Calculated properties

TaWMo2 (No. 44); DFT-PBEsol; bulk elastic modulus 274 GPa
MgRh2In (No. 225), silver replacing magnesium (Ag_{Mg}), 25% Ag; BLYP; N(E) within ~0.4 eV of EF 0.531 states/eV per atom
RhNiSi4 (No. 166); r2SCAN+rVV10; formation enthalpy -0.4 eV per atom
MgBe5NiO8 (No. 71); DFT (r2SCAN); electron band mass 0.90 m0
HfTi2C2N (No. 156), neutral carbon vacancy defect (v_{C}) (next to 6 Ti), 54-atom cell, from the pure elements; hybrid DFT (HSE06) (remark: doubtful: it includes the strain energy of another functional's geometry); energy of formation 1.2 eV
HoFe2B2(100) (No. 139), 3.6 Å film; PBEsol+DMFT; largest long-lived d-shell local moment in the paramagnetic state 1.487 μ_B; maximum instantaneous local moment of a d shell 2.179 μ_B; QP mass enhancement 3.358
Sc2CoGa (No. 225); DFT-PBEsol (remark: not the ground state); net magnetic moment μ 0.0 Bohr magnetons per atom
BaSr3Ca4Bi4S2 (No. 38); PET-OMAD-S (machine-learned potential); ω_max(Γ) of the simulation cell 389.1 cm⁻¹; Sr2Ca2Bi2S–Ba2Ca2Bi2S mixing energy (I4/mmm endmembers as reference) 2.120 meV atom⁻¹
4Hb-TaS2, freestanding sheet, 1 layer; rMS-RPBEl; calculated band gap Eg 0.0 eV
Ti3MoGa2(100) (No. 65), 4.3 Å film; DFT-PBEsol; calculated band gap Eg 0.0 eV
Pb3Sn2Se4Te (No. 8), indium replacing lead (In_{Pb}) (site 1 of 3), 1 in 9; DFT (r2SCAN) (remark: doubtful: the cells may differ in a second way, such as a distortion that only some of them made, so their differences needn't come from the stated change); cell parameter a 7.686 Å; unit-cell edge length b 4.361 Å; lattice parameter c 17.88 Å; mean dopant–neighbour distance over the 6 closest atoms 3.054 Å; change in cell volume per atom 0.299 %
VSnO2(11-20) (No. 166), 9.1 Å film; hybrid DFT (HSE06); N(E) within ~0.2 eV of EF 0.176 states/eV per atom; DOS spin polarization near EF 26.16 %; highest spin moment of any atom 1.945 μ_B
Mg3Zn5S5Se3 (No. 156), neutral selenium vacancy defect (v_{Se}) (site 1 of 3), 64-atom cell, from the pure elements; hybrid DFT (HSE06) (remark: doubtful: it includes the strain energy of another functional's geometry); energy of formation 3.7 eV
Ag7Cu3 (P4/mmm); SOGGA (remark: doubtful: it includes the strain energy of another functional's geometry); formation enthalpy 0.0 eV per atom
Pd3AuBi6Sb2 (R-3), Ag substituting for Au, 1 in 4; optB88-vdW (remark: doubtful: it includes the strain energy of another functional's geometry); substitution energy E_sub 0.5 eV
wurtzite MnTe; optB86b-vdW (remark: not the ground state); net magnetic moment μ 2.5 Bohr magnetons per atom